First-principles data

| Compound | Space group | Functional | Density of states N(E) averaged over approximately E_F ± 0.2 eV [states/eV per atom] |
|---|---|---|---|
| CuGaSSe | P3m1 | PBE+D3(BJ)-ATM | 0.515 |
| SnSSe | P6_3mc, #186 | optB88-vdW | 0.450 |